Task: estimate the r2SCAN result for tetragonal BaCo$_{2}$Si$_{2}$ in I4/mmm.
Answer: RMS Fermi velocity v$_{F}$,rms 4.72 10⁵ m/s

Task: estimate the r2SCAN result for Li3GaN2 in Ia-3.
Answer: G-modulus 97 GPa and elastic modulus (E) 224 GPa

Q: What does r2SCAN give for rhombohedral KIn$_{3}$Ta$_{3}$WO$_{12}$ in R$\bar{3}$m?
A: The G-modulus is 92 GPa and the elastic modulus (E) is 227 GPa.

Task: estimate the r²SCAN+rVV10 result for triclinic Ba$_{3}$GaSe$_{5}$ in P$\bar{1}$.
Answer: cell volume per atom 30.6 A^3/atom

Q: What does r2SCAN give for Zr36Au17C18S in P-6m2?
A: The formation enthalpy is -0.79 eV/atom.

Task: estimate the derived from the study of a defect (r²SCAN, against HSE06's band edges), and from the study of self-trapping (r²SCAN, with the carrier's self-interaction removed) result for hexagonal BaTm$_{2}$O$_{4}$ in P$\bar{6}$.
Answer: energy change on substituting a proton for a hole -1.00 eV

Task: estimate the r2SCAN result for the (01-12) surface of Au4Ti3O8 in R-3m.
Answer: E$_{vac}$ − E$_{VBM}$ 5.39 eV

Task: estimate the r²SCAN+rVV10 result for rhombohedral FrNb$_{3}$O$_{6}$ in R$\bar{3}$.
Answer: theoretical energy band gap 0.24 eV

Q: What does r²SCAN+U give for monoclinic CsCu$_{3}$Co$_{4}$Mn$_{2}$O$_{12}$ in C2/m (remark: the magnetic order is undecided)?
A: The maximum magnetic moment on an individual atom is 2.63 Bohr magnetons, the saturation magnetisation μ_0M_s is 0.26 T and the energy change from FM to the most stable non-FM ordering is 0.0 meV per magnetic atom.

Task: estimate the r2SCAN result for monoclinic Ba$_{4}$Cu$_{5}$Ag in C2/m.
Answer: G-modulus 9 GPa and elastic modulus (E) 24 GPa

Q: What does r2SCAN give for tetragonal CaRh$_{2}$Ga$_{2}$ in I4/mmm?
A: The density is 7.06 g cm⁻³, the energy above the convex hull of competing phases is -28 meV/atom, the cohesive energy E$_{c}$ is 4.51 eV/atom and the total density of states (TDOS) at E$_{F}$ is 0.25 per eV per atom.

Task: estimate the the study of adsorption in HSE06 (starting from r²SCAN's structures) result for a (510)-oriented surface of monoclinic Ti$_{3}$Al$_{7}$ in C2/m.
Answer: DFT-HSE06 adsorption energy of atomic hydrogen -0.92 eV, DFT-HSE06 adsorption energy of atomic nitrogen -2.13 eV and HSE06 adsorption energy difference ΔE_H* − ΔE_N* 1.21 eV

Q: What does r2SCAN give for a (110)-oriented surface of orthorhombic InSe in Pnnm (remark: perhaps lowered by a distortion)?
A: The surface energy per unit area is 0.39 J m-2.

Q: What does HSE06 give for orthorhombic BaY$_{2}$S$_{4}$ in Pnma?
A: The theoretical energy band gap is 2.65 eV.

Q: What does r2SCAN give for a (130)-oriented surface of monoclinic Rb$_{3}$Er$_{2}$SbS$_{6}$ in C2/m?
A: The surface energy per unit area is 0.44 J m-2.

Q: What does r²SCAN+rVV10 give for Pt2Sb3Te in P21?
A: The cell volume per atom is 23.2 A^3/atom.

Q: What does r2SCAN give for tetragonal SmNiSb$_{2}$ in P4/nmm?
A: The formation enthalpy is -0.79 eV/atom.

Q: What does RPBE give for monoclinic Cu$_{6}$Sn$_{5}$ in C2/c (remark: on (110))?
A: The electrochemical double layer capacitance per unit area at the RPBE level is 17.6 μF/cm² and the E$_{pzc}$ from RPBE is -0.61 V.

Task: estimate the PBEsol result for orthorhombic RuPdBe$_{2}$ in Pmma.
Answer: compression modulus 213 GPa

Q: What does r2SCAN give for PbBe3O4 in P-62c?
A: The cell volume per atom is 10.4 A^3/atom.

Q: What does BEEF-vdW, on RPBE's structures give for a (110)-oriented surface of cubic RuGe in Pm$\bar{3}$m (slab: large)?
A: The adsorption energy ΔE_H calculated with the BEEF-vdW functional is -0.11 eV.

Q: What does r2SCAN give for tetragonal Cr$_{2}$Al in I4/mmm?
A: The maximum magnetic moment on an individual atom is 2.37 Bohr magnetons, the saturation magnetisation μ_0M_s is 0.00 T, the magnitude of the spin polarization at the Fermi level is 0.00 % and the energy change from FM to the most stable non-FM ordering is -276 meV per magnetic atom.
Experimentally, it has an ordered moment of 0.95 μB (for Cr).

Q: What does r²SCAN+rVV10 give for hexagonal CoO(OH) in P6$_{3}$mc (no spin)?
A: The formation enthalpy is -1.29 eV/atom.

Task: estimate the a calculation of effective masses (r²SCAN on HSE06's structure, without spin-orbit coupling) result for tetragonal LiBS$_{2}$ in I$\bar{4}$2d.
Answer: energy separation between the CBM and the opposite-spin conduction band edge 0.00 eV, energy of the next band above the CBM at the same k-point, relative to the CBM 2.58 eV, smallest energy separation to the next band among states near the valence band maximum 0.63 eV, minimum eigenvalue of the hole effective-mass tensor 0.43 m_e, maximum eigenvalue of the hole effective-mass tensor 0.64 m_e and splitting between the spin-up and spin-down valence band maxima 0.00 eV